Calculated properties

With r2SCAN+rVV10, we obtain for Zr2FeP2 in P-3m1 a net magnetic moment μ of 0.00 μB/atom.
Calculations on BaCuScSe3 in Cmcm with DFT (PBE) yield a net magnetic moment μ of 0.00 μB/atom.
Calculations on Na5LiSbP in P-6m2 with DFT (r2SCAN) yield a net magnetic moment μ of 0.00 μB/atom.
Calculations on KBiHf2O6 in R3 with DFT (PBE) yield a net magnetic moment μ of 0.00 μB/atom.
With r2SCAN+rVV10, we obtain for chalcopyrite lithium gallium ditelluride in I-42d a net magnetic moment μ of 0.00 μB/atom.
With r2SCAN+U, we obtain for MnSbO4 in P21/c a net magnetic moment μ of 0.00 μB/atom.
Calculations on Ba2LuPuO6 in C2/m with DFT (r2SCAN) yield a net magnetic moment μ of 0.00 μB/atom.
Calculations on Mn2ZnGa in P4/mmm with DFT (PBE) yield a net magnetic moment μ of 1.34 μB/atom.
With r2SCAN+U, we obtain for Ag3Co2F7 in P-1 (remark: the magnetic order is undecided) a net magnetic moment μ of 0.00 μB/atom.
Calculations on Fe4F13 in C2 with r2SCAN+U yield a net magnetic moment μ of 0.06 μB/atom.
With r2SCAN+rVV10, we obtain for CsRbO in R-3m a net magnetic moment μ of 0.00 μB/atom.
Calculations on silver(I) nitrate in R3c with DFT (r2SCAN) yield a net magnetic moment μ of 0.00 μB/atom.